Simulation summary

| formula | space group | system | functional | remark | result |
|---|---|---|---|---|---|
| Y2Cu2Te | P-6m2 | Fe incorporated on the Cu sublattice (site 2 of 2), 1 out of 12 | HSEsol | - | DOS within ~0.4 eV of EF 0.508 states/eV per atom; near-EF spin polarization -2.52 %; net spin magnetisation per cell 0.476 μ_B; largest local magnetic moment (spin contribution) 2.898 μ_B |
| Mg4Co | C2/c | (001) surface, 7.8 Å film | DFT-r2SCAN | - | net spin moment 0.24 μ_B/atom |
| La2Rh3ZnSi4 | P-4m2 | neutral vacant Zn site, 40-atom supercell, elemental reference states | DFT-PBEsol | - | ΔEf 1.36 eV |
| GaAl2BN4 | I-4 | Sn incorporated on the Ga sublattice, 1 out of 5 | N12 | doubtful: the moment doesn't fit the electron count, so bands are partly filled on this k-mesh | net spin magnetisation per cell 0.559 μ_B; largest local magnetic moment (spin contribution) 0.022 μ_B |